Formula, Theory, Result
"S hopping along Si²⁺-O-Si³⁺ at a Si(110)/SiO2 interface, model C (across 31: Si-O-Si 153°) at -0.1% strain", PET-MAD (a learned potential), hop reaction energy (EFS − EIS) 0.242 eV; migration energy barrier 0.242 eV
oxygen on a monolayer of Pt on Ir on Ru(0001) at +3.5% strain, BEEF-vdW (Quantum ESPRESSO), O chemisorption energy at 1/4 ML -0.824 eV; incremental adsorption energy of O from 1/4 to 1/2 ML coverage -0.351 eV; differential adsorption energy of oxygen on going from 1/2 to 1 monolayer 0.38 eV; frequency of the oxygen vibration normal to the surface at 1/4 ML coverage 417 cm-1
"Ga for Si in plane 3 (site 4, with 4 Si as neighbours) at a contact of amorphous Ti0.50Si0.50 on Si, sample 14", "PET-MAD (a learned potential, unrelaxed)", ΔE_seg (bulk reference) -0.235 eV
Σ3(112) grain boundary in W with H at interstitial sites 1 and 3, PET-MAD (a learned potential), segregation energy per defect -0.554 eV; excess volume 0.357 Å